Simulation summary

Ba<sub>8</sub>Rh<sub>2</sub>O (C2/m, No. 12) was studied in r2SCAN+rVV10, where its elastic stiffness constant C<sub>11</sub> equals 30.8 GPa, its elastic stiffness constant C<sub>12</sub> equals 14.9 GPa, its elastic stiffness constant C<sub>13</sub> equals 4.7 GPa, its elastic stiffness constant C<sub>22</sub> equals 28.4 GPa, its elastic stiffness constant C<sub>23</sub> equals 7.7 GPa and its elastic stiffness constant C<sub>33</sub> equals 23.4 GPa.